At the DD-PBE0 level, interstitial H in amorphous In-Ga-Zn oxide (In:Ga:Zn = 3:1:2) (remark: a learned potential made the glass; not checked against measurements) shows an inter-sample SD of the (+1/-1) defect transition level from each charge state's minimum-energy site (non-hydride configurations excluded at q = -1) of 0.08 eV.

According to ωB97M-V/SMD//B3LYP-D4 with 12 explicit outer waters, the dication [Sr(NH2OH)(H2O)7]²⁺ in water (dodecahedral, singlet, ligand bound by 1 amine N, protonated at O on N; ligand, in any protonation state: hydroxylamine) has a total charge on the outer waters from IAO population analysis of 0.43 e.

At the HSE level, Hf0.5Zr0.5O2 with the monoclinic P21/c structure, Ba acceptors on 3.12% of the cation sublattice, O-site vacancies (1.56%) providing charge compensation (fully relaxed, single Zr16Hf15BaO63 SQS) shows a mean static dielectric constant at fixed strain of 18.6, a lowest principal static κ at fixed strain of 15.8, an intermediate principal low-frequency dielectric constant at constant strain, ionic plus electronic of 19.6 and a largest eigenvalue of the static dielectric tensor at fixed strain of 20.4.

According to HSE06-D3(BJ)//r²SCAN+rVV10, the reaction CH3* → CH2* + H* (decomposition of an adsorbed fragment; the group's H moves to a surface C atom that is two bonds from its site) at two neighbouring top atoms (C-CH3 and bare C) on 4H-polytype SiC(000-1) otherwise covered by H (slab model with a 0.98 nm² lateral cell) (remark: not checked against measurements) has an energy of reaction of -0.17 eV.

According to r²SCAN ΔSCF, an O atom (neighbours Ga at 1.89 Å (which has 4 O), In at 2.08 Å (4 O), In at 2.18 Å (5 O); 2.12 Å from the defect) at an O vacancy (charge +2; the missing O was bonded to 2 In and 1 Ga; nearest metals In at 2.2 Å, In at 2.4 Å, Ga at 2.8 Å, Ga at 3.1 Å and Ga at 3.4 Å) in amorphous oxide of In and Ga in the atomic ratio 1:1 (remark: not checked against measurements; a learned potential made the glass; includes a lasting rearrangement of the glass; without the cell's charged background, about 0.2 eV higher per unit of positive charge) has an O 1s chemical shift in binding energy, referenced to the average of all O sites in the defect-free film of 0.49 eV.

According to transition-state theory on HSE06-D3(BJ)//r²SCAN+rVV10, the reaction H* + H* → H2(g) (recombinative desorption) at neighbouring atoms of two dimers in one row (Si-H and Si-H) on otherwise clean Si0.5Ge0.5(001)-2×1 (2.46 nm² cell) (remark: r2SCAN+rVV10 missed its lab check on barriers; one random arrangement of the alloy) has a log10 of the rate constant in s⁻¹ at 400 °C of -0.8, a log10 of the rate constant in s⁻¹ at 600 °C of 2.5, a log10 of the rate constant in s⁻¹ at 800 °C of 4.5 and a log10 of the rate constant in s⁻¹ at 1000 °C of 5.9.

At the HSE level, a C atom (bonded to 1 F at 1.43 Å and 3 Si at 1.89 Å; bonded to the added F; 0.8 Å into the 4H-SiC from the interface at the C face (000-1) of 4H-SiC) at a C dangling bond (backed by three Si) with added F (charge 0; at the interface at the C face (000-1) of 4H-SiC) in a stack of SiO2 on the polar faces of 4H-SiC (model 3) (remark: one small model of the interface) shows a ground-state intrinsic atomic orbital charge q_IAO of C of -0.49 e.

According to PBE0-D3(BJ)//ωB97X-D3(BJ), the gas-phase dissociative electron attachment e⁻ + BMe2(NEt2) → BMe2 + NEt2⁻ (remark: not checked against measurements) has a thermochemical threshold at 0 K of 4.48 eV.

At the ωB97M-V//ωB97X-D3(BJ) level, the unimolecular decomposition IrO2H⁻ → H + IrO2⁻ in vacuum (remark: not checked against measurements) shows an energy change on dissociation at 0 K of 1.92 eV.

According to RPBE//rev-vdW-DF2, the surface reaction CH3N(CH2)CHCHNCH3_ads → CH3N(CH)CHCHNCH3_ads + H_ads on CoSi(100), Co/Si termination has a reaction barrier measured from the adsorbed reactant of 0.43 eV.

At the r²SCAN+rVV10 level, the reaction [CHO2]* + HfCl4 → Cl* + [CHO2]HfCl3* at a full inhibitor layer of HCOOH (bound by HCOOH + OH* → CHO2* + H2O; 6.7 per nm²), less one molecule per cell, on amorphous HfO2 with 6.7 OH per nm² (1.19 nm² cell) (remark: not checked against measurements; in the adsorbed product the ligand only bridges to the surface; one patch of a glass that a learned potential made; other bonds change too) shows a reaction energy from the separated reactants to the adsorbed products of -1.34 eV.

According to ωB97M-V/SMD//B3LYP-D4, H3PO4-facilitated water attack on cluster-modeled SiCN (Si(OH)3-N(CH3)2) with Si-N bond rupture in an aqueous medium (3 additional explicit water molecules, 1 M etchant, associative mechanism) (remark: this method missed its lab check) has an electronic energy of the entrance-channel complex relative to the separated-reactant asymptote of -98.1 kJ/mol, an electronic energy of the first transition state (Si-O bond formation) relative to the separated reactants of -91.3 kJ/mol, an electronic energy ΔE of the first intermediate (an adduct) with the separated reactants as zero of -96.7 kJ/mol, a ΔE_elec of the H-transfer transition state TS2 vs. separated reactants of -90.4 kJ/mol, an electronic energy of the addition intermediate Int2 relative to the separated-reactant asymptote of -100.0 kJ/mol and a relative electronic energy of TS3 (Si–N scission with H transfer, separated reactants = 0) of -78.1 kJ/mol.

At the PBEsol (partly with r²SCAN force constants) + T-matrix and Boltzmann transport level, Li on In's site in ZnInGaO4 (R3m) (ordered model, charge -2, no free-carrier scattering, 1e20 defects/cm³, averaged over directions) (remark: the same calculation in r2SCAN missed its lab check on dopants that give free carriers; the defect's scattering is probably a little low; the real, disordered material conducts heat much less well; rough, as an atom is too loosely held to be harmonic) shows a lattice thermal conductivity κL at 300 K for a boundary mean free path of 20 nm of 4.61 W m⁻¹ K⁻¹, a lattice thermal conductivity κL at 300 K for a boundary mean free path of 100 nm of 7.71 W m⁻¹ K⁻¹ and a lattice thermal conductivity κL at 300 K for a boundary mean free path of 1000 nm of 12.8 W m⁻¹ K⁻¹.

According to r²SCAN-D4//ωB97X-D3(BJ), the homogeneous gas-phase protolytic reaction between NbBr5 and N2H4 producing Nb(NH2NH)Br4 and HBr (remark: the same calculation in ωB97M-V missed its lab check on activation energies) has a TS enthalpy at 298 K relative to separated reactants (singlet pathway, step 2 of 2) of -58.8 kJ/mol.

According to r²SCAN+rVV10, W_5 on α-cristobalite SiO2(101) with 4.9 Cl/nm² (remark: this method missed its lab check; reactions weren't searched for, so a lower one may exist) has an energy of a surface-bond-breaking form relative to the ground-state intact form of -3.30 eV.

According to HSE, Fe on Al's site next to a vacancy of Al in wurtzite AlN (P63mc) (in the lowest form on its migration path) (remark: a rival form or path lies close; not checked against measurements) has a relaxation volume in charge state -3 with the Fermi level at the valence band maximum of 9.8 Å³ and a ΔV_rel (q = -3, EF = EC) of -11.2 Å³.

At the r²SCAN level, an extra Na atom in porous organosilicate dielectric (SiCOH) with 2 CH3 : 3 Si (defect charge +1, ensemble average over cells) (remark: the glass is a bond-switching model; a saddle is unconfirmed) shows a Bader atomic charge of Na at the TS of the hop of 0.93 e, a M_tot (migration transition state) of 0 Bohr magnetons, a d_min(Na–X), X = any atom, migration saddle point of 2.32 angstrom and a saddle-point strain energy of the amorphous network during migration of 0.47 eV.

At the ωB97M-V//ωB97X-D3(BJ) level, the gas-phase dissociative ionization e⁻ + GeCl2(NEt2) → GeCl2⁺ + NEt2 + 2 e⁻ (remark: not checked against measurements) shows a thermochemical threshold at 0 K of 11.26 eV.

According to r²SCAN, GaN (P63mc, hexagonal) (hexagonal wurtzite, compressive loading parallel to [2-1-10], cell otherwise free to deform) has a true stress in compression at 0.8% strain of 2.42 GPa, a true stress in compression at 2% strain of 6.21 GPa, a true stress in compression at 4% strain of 13.1 GPa, a true stress in compression at 6% strain of 20.5 GPa, a true stress in compression at 8% strain of 28.5 GPa and a true stress in compression at 10% strain of 37.3 GPa.

At the transition-state theory on rev-vdW-DF2//r²SCAN+rVV10 level, Mo(C6H6)2 adsorbed on a full inhibitor layer of bis(dimethylamino)dimethylsilane (bound by SiMe2(NMe2)2 → SiC4H12N* + C2H6N*; 1.1 per nm²) on pristine TiN(100) (1.78 nm² slab cell, gas phase at 10 Pa) (remark: not checked against measurements; a structure isn't fully relaxed; its electronic state is in doubt; with estimated vibrations) shows a log10(θ) at adsorption-desorption equilibrium for the intact molecule, 250 °C, reactions ignored of -7.6.

According to r²SCAN+rVV10, gallium-doped Hf0.5Zr0.5O2 in the polar Pca2_1 phase, Ga on 6.25% of cation sites with compensating V_O on 1.56% of O sites (0 GPa, one Hf15Zr15Ga2O63 quasirandom supercell, spatially uniform +P to −P switching, tetragonal pathway) (remark: the tetragonal structure is distorted) has a mean distance moved by the anions relative to the cations of 0.482 angstrom and an effective charge of an anion over its travel of -1.96 e.

At the HSE level, the Cl_O substitution in the W(110)/amorphous SiO2/W(110) sandwich containing 1.8 extra O per nm² (2.2 Å from the terminating plane of the electrode at interface 1, local bonding 1 Si + 2 W, density per area 8.8×10¹³ cm⁻²) (remark: one site in one model; the defect moves or rebonds away from this site; only its sign was checked against measurements) shows a change in electron barrier height, ΔΦB,n (positive = higher EWF) of 0.16 eV.

According to transition-state theory with Eckart tunneling on r²SCAN-D4//ωB97X-D3(BJ), the bimolecular metathesis of gaseous Si(CH3)3(N(CH3)2) and Si2H6 to gaseous SiH(CH3)2(N(CH3)2) and CH3SiH2SiH3 (remark: not checked against measurements) has a log10 k_HPL at 100 °C (k in cm³/molecule/s) of -53.1, a log10 k_HPL at 200 °C (k in cm³/molecule/s) of -45.2, a log10 k_HPL at 300 °C (k in cm³/molecule/s) of -40.1 and a log10 k_HPL at 400 °C (k in cm³/molecule/s) of -36.5.

According to B2GP-PLYP-D3(BJ)//ωB97X-D3(BJ), the gas-phase dissociative ionization e⁻ + AlMe(vinyl) → AlMe + C2H3⁺ + 2 e⁻ (remark: not checked against measurements) has a thermochemical threshold at 0 K of 10.86 eV.

According to PBE0-D3(BJ)/SMD//B3LYP-D4 with no outer waters, the aqueous half-reaction [MoOF(OH)2(H2O)2] + H⁺ + e⁻ ⇌ [MoF(OH)3(H2O)2] (remark: the same calculation in ωB97M-V/SMD missed its lab check; the method's mean absolute error on like measurements is 0.38 V) has a standard half-cell reduction potential versus SHE of -0.34 V.

According to rev-vdW-DF2, the reaction CH3CNCH2* → CH2CNCH2* + H* on Al-terminated θ-CuAl2(001) (remark: this method missed its lab check) has a reaction barrier measured from the adsorbed reactant of 1.15 eV.

At the r²SCAN level, an intact O2 molecule in the interstitial space of amorphous In–Ga–Zn oxide (In/Ga/Zn = 2/3/1) (site next to a void, relaxing at q = 0 to triplet O2 with no O–metal bonds) (remark: a learned potential made the glass; not checked against measurements, and a related check on crystals missed; one site in one model; includes a lasting rearrangement of the glass) shows a (0/2-) CTL below the CBM of 0.59 eV and a (-/2-) CTL below the CBM of 0.62 eV.

At the optB86b-vdW on r²SCAN geometries level, a Mn atom occupying a Ta lattice site (MnTa) in TaC (Fm-3m, cubic) (remark: not checked against measurements) shows a heat of solution of manganese (references: bulk Mn and bulk Ta) of 2.35 eV.

According to harmonic transition-state theory on rev-vdW-DF2, the reaction CH3C(CH)N* → CH2C(CH)N* + H* on Mo(111) (remark: this method missed its lab check on barriers) has a base-10 logarithm of the forward reaction rate constant in s⁻¹ at 200 °C of 3.6, a base-10 logarithm of the forward reaction rate constant in s⁻¹ at 300 °C of 5.2, a base-10 logarithm of the forward reaction rate constant in s⁻¹ at 400 °C of 6.3 and a log10 of the site-normalized backward rate constant in s⁻¹ at unit coverages, 300 °C of 5.1.

At the r²SCAN + Boltzmann transport level, C15 Al2La (remark: this method missed its lab check; the mean free path is too short for Boltzmann transport to be reliable) shows a carrier mean free path of the electrons at 295 K, as the ρλ product over the electron-phonon resistivity of 3.21 nm and a current-weighted electron MFP at 295 K of 3.86 nm.

According to rev-vdW-DF2, the reaction RhCl(CO)* → RhCl* + CO* on Rh(111) precovered with 7.9 O per nm² (1.01 nm² cell) (remark: this method missed its lab check on clean surfaces' barriers; the barrier may be too high, as the path starts above the reactants' lowest state; the layer rearranges into a higher form than its reference, and a lower one may exist; the search may have missed a lower arrangement of the layer) has a TS energy shift, covered minus clean surface, gas-referenced of 2.17 eV.

According to r²SCAN, Cl replacing Co at the Σ5 (310) symmetric tilt boundary about [001] in fluorite-structured CoSi2 (substitutional at a Co site 2.0 Å from the GB plane, one solute per 0.89 nm²) (remark: not checked against measurements) has an E_seg relative to a substitutional site in bulk CoSi2 (negative if bound) of -0.44 eV.